1. isolated neutral Lu–Re atom pair, lowest-energy state found, ratio of the interatomic potential to the unscreened nuclear repulsion: scalar-relativistic r2SCAN (remark: not checked against measurements; lacks spin-orbit coupling, which matters here) screening function (1.1 Å apart) 0.00219, screening function (1.2 Å apart) 0.00143, screening function (1.3 Å apart) 0.000927, screening function (1.4 Å apart) 0.000587, screening function (1.5 Å apart) 0.000361, screening function (1.6 Å apart) 0.000215